HSE06 hybrid DFT run on amorphous InGaZnO4 cooled from the melt at 270 K/ps, O vacancy (charge +1; the missing O was bonded to 2 In and 1 Ga; nearest metals Ga at 1.3 Å, In at 2.3 Å, In at 3.0 Å, Zn at 3.1 Å and Zn at 3.6 Å) (remark: not checked against measurements; a learned potential made the glass; it may ionize in a larger cell) finished: energy relative to the mean of the two neighbouring charge states (positive if this form is never stable) = 1.22 eV